DFT results

[r²SCAN] chlorine incorporated on the aluminum sublattice at the Σ5 (210) symmetric tilt grain boundary about [001] in CsCl-type NiAl, 1.36 solutes per nm² of boundary: closest Cl-Ni approach = 2.23 angstrom, Bader-analysis charge state of the chlorine solute (negative = electrons gained) = -0.62 e, normal expansion relative to the clean grain boundary = 0.05 angstrom
[r²SCAN] NiSi (nickel monosilicide) [Pnma, No. 62], chlorine at an interstitial site (Cl_{i}), most stable site, Cl takes a site of Si and pushes that atom out, Cl next to 6 Ni and 3 Si, one Si atom moved from its own site to a site of Ni, host Ni displaced off the lattice sites: d_min(Cl-Ni) = 2.34 angstrom, d_min(Cl-Si) = 2.64 angstrom, d(Cl–V_Si) with the vacancy at the nearest ideal Si site = 0.07 angstrom